Simulation summary

| formula | space group | case | method | remark | result |
|---|---|---|---|---|---|
| monoclinic HfZrS2Te2 | Cm, No. 8 | - | rVV10 | - | formation energy per atom -1.25 eV atom⁻¹ |
| AlB2-type MoB2 | - | - | PBEsol+SOC | - | electronic density of states near the Fermi level (within about 0.4 eV) 0.497 states/eV per atom |
| trigonal NbTi2SiC4 | P3m1, No. 156 | - | PET-OMAD-S (machine-learned potential) | - | lowest q = 0 optical phonon frequency ν_opt (minus sign if imaginary) 94.43 cm⁻¹ |
| hexagonal diamond Si | P63/mmc | Au substituting for Si, 1 in 48 | HSE06 | - | calculated E_gap (HOMO-LUMO) 0.000 eV; total spin moment per cell 1 μ_B; maximum site-projected spin moment 0.087 μ_B |
| triclinic Ni2Cu13 | P-1, No. 2 | (001) facet, 13.9 Å film | r2SCAN | - | work function Φ 4.44 eV |
| ZrRuSb | F-43m | (110) surface, 15.5 Å film | r2SCAN | - | E_surf 1.45 J/m^2 |
| tetragonal YCo4Sn6 | I-42m, No. 121 | - | PBEsol | without LO-TO splitting | highest Γ-point phonon frequency 273 cm⁻¹ |
| tetragonal AgBiF4 | P4/mmm, No. 123 | - | r2SCAN | - | calculated bandgap energy 2.30 eV |
| hexagonal V4ZnGeC2 | P-6m2, No. 187 | (11-20) facet, 7.3 Å film | PET-OMAD-S (machine-learned potential) | - | E_surf 2.70 J/m^2 |
| hexagonal Sc3Pt2Ga3 | P-62m, No. 189 | (10-10) facet, 12.2 Å film | mTASK | - | electronic density of states near the Fermi level (within about 0.2 eV) 0.410 states/eV per atom |
| orthorhombic BaAu | Pnma, No. 62 | (100) facet, 4.1 Å film | optB88-vdW | doubtful: it includes the strain energy of another functional's geometry | E_surf 0.67 J/m^2 |
| D022 VAl3 | - | Ca_V, 1 in 9 | rev-vdW-DF2 | doubtful: it includes the strain energy of another functional's geometry | substitutional energy 1.90 eV |